We ran r2SCAN+rVV10 on the reaction P=O + H2 → P(H)-OH of one molecule with one P=O bond in Si28B6P4O75 glass (a borophosphosilicate with Si, B and P in the atomic proportions 14:3:2) (at one 1.46 Å bond picked for a low transition state, with the attacked P bonded to O at 1.46, O at 1.55, O at 1.57 and O at 1.57 Å, and the double bond's O to 1 P, in the product) (remark: the glass is a bond-switching model) and found that its attacked-P to double-bond-O distance is 1.72 Å, its P···H separation of the attacked centre and the guest molecule's attacking atom is 1.41 Å, its attacking hydrogen–transferred hydrogen separation is 2.13 Å and its d(O–H) between the double bond's O and the transferred H is 0.97 Å.